First-principles data

Compound & Symmetry & Functional & Bulk modulus [GPa] \\
\hline
CsCuZn12Al2 & P-62m & r2SCAN+rVV10 & 58 \\